DFT results

formula; system; method; remark; onset of the O K-edge absorption (where the cross-section reaches 0.25 Mb) [eV]; centroid of the O K-edge absorption (over 528 to 548 eV) [eV]; peak energy of the O K-edge absorption (1st of 2 peaks) [eV]; peak energy of the O K-edge absorption (2nd of 2 peaks) [eV]
a-InGaZnO4; O atom (neighbours Zn at 1.94 Å (which has 4 O), In at 2.14 Å (5 O), In at 2.14 Å (5 O), In at 2.34 Å (7 O)), defect-free, quenched sample 7, 1 eV broadening, energy scale calibrated to ZnO's measured peak; r2SCAN with half a core hole; "such values missed their lab check; a learned potential made the glass"; 531.53; 538.50; 533.6; 538.9